DFT results

TlKBr₄ (Pnma, orthorhombic), (102) surface plane; r2SCAN+rVV10 (remark: perhaps lowered by a distortion); specific surface energy 0.17 J/m2
Ni₂BaSiO₆ (P2/c, monoclinic); r2SCAN+U; ρ 4.99 g/cm³; signed distance to the hull of all other phases (positive above) 46 meV/atom; total DOS at the Fermi energy 0.04 per eV per atom
Dy2ScGe2 (P4/mbm), compare: mixture; RPBE (remark: 4f levels left out); GGA-RPBE atomic volume 23.60 Å³/atom; ΔE_f (RPBE) -0.799 eV/atom
Nb₄TiTe₂Se₆ (P6₃/mmc, hexagonal); r2SCAN meta-GGA; ρ 6.69 g/cm³; signed distance to the hull of all other phases (positive above) 13 meV/atom; cohesive energy 4.86 eV/atom; total DOS at the Fermi energy 0.33 per eV per atom